a stack of monoclinic ZrO2(010) between TiN(001) electrodes, interface 1 by r2SCAN (remark: one small model of the interface) -> areal density of electrode–oxide N-Zr bonds 6.5 per nm², average length of interfacial N-Zr bonds between electrode and oxide 2.34 Å, areal density of electrode–oxide Ti-O bonds 11.1 per nm², average length of interfacial Ti-O bonds between electrode and oxide 2.15 Å